Simulation summary

Ca2Ag7AuP4 (space group Pm) (-2.4% biaxial strain in the (001) plane) was studied in r²SCAN, where its longest P bond length in the first coordination shell equals 2.733 Å and its ε_zz (z normal to the (001) plane) equals 2.424 %. Within r²SCAN, In3Al2B3P8 (space group P222) is found to have a longest P bond length in the first coordination shell of 2.475 Å.